Computed values

Q: What does GGA-PBE give for CuAuRe2O8 (I-4, tetragonal)?
A: The CBM effective mass is 1.05 m_e.

Task: estimate the PW91 result for ZrO2 (P4_2/nmc, tetragonal).
Answer: CBM effective mass 0.77 m_e

Q: What does r2SCAN meta-GGA give for Au3TaS2Te2 (Cmm2, orthorhombic)?
A: The CBM effective mass is 0.26 m_e.

Task: estimate the GGA-PBE result for PbCaO2 (Pmma).
Answer: CBM effective mass 0.26 m_e

Q: What does r²SCAN+rVV10 give for ordered Cd0.5Zn0.5S (Ima2, orthorhombic) ((100)-plane biaxial strain: -1.5%)?
A: The CBM effective mass is 0.17 m_e.

Q: What does r²SCAN+D3(BJ) give for Hf2TiS6 (C2/m, monoclinic)?
A: The CBM effective mass is 0.74 m_e.

Task: estimate the r²SCAN+rVV10 result for Sn4ZrSe10 (P-3m1).
Answer: CBM effective mass 0.40 m_e

Q: What does r2SCAN meta-GGA give for ordered SrHf0.5Ti0.5O3 (Pmm2, orthorhombic) (+3% biaxial strain parallel to (010), zero out-of-plane strain) (remark: doubtful)?
A: The CBM effective mass is 1.75 m_e.

Q: What does r²SCAN+D3(BJ)-ATM give for MgSiO3 (C2/m, monoclinic)?
A: The CBM effective mass is 0.44 m_e.

Q: What does GLLB-SC give for Zr3N4 (I-43d, cubic)?
A: The CBM effective mass is 0.64 m_e.

Task: estimate the DFT-LDA result for ordered Mg0.5Zn0.5O (P3m1, trigonal).
Answer: CBM effective mass 0.27 m_e

Task: estimate the GGA-PBE result for RbCuTiN2 (P-4m2, tetragonal) (uniaxial strain ∥ [100]: +3%, transverse dimensions constant).
Answer: CBM effective mass 0.41 m_e